Simulation summary

## Al2DyLaO6 [R32]
PBEsol results
maximum local spin moment: 4.825 Bohr magnetons

## CrO8Sr4Ta [Cmmm]
r2SCAN results
maximum local spin moment: 2.790 Bohr magnetons

## HfO6SrTi2 [R32]
HSE06 results
maximum local spin moment: 0.631 Bohr magnetons

## NiAs-type manganese selenide, uniaxial strain ∥ [1-100]: +1%, transverse dimensions constant
PBEsol results
maximum local spin moment: 3.937 Bohr magnetons

## Hf2NbO8Ti [Pmmm], -2.4% biaxial strain parallel to (100)
SCAN results
maximum local spin moment: 0.426 Bohr magnetons

## MnSe2Zn [P3m1]
BLYP results
maximum local spin moment: 4.298 Bohr magnetons

## V2OF5 [P32]
PBE+U results
maximum local spin moment: 1.850 Bohr magnetons

## B2O12Sr3V3 [P-62m]
PBE+U results
maximum local spin moment: 1.050 Bohr magnetons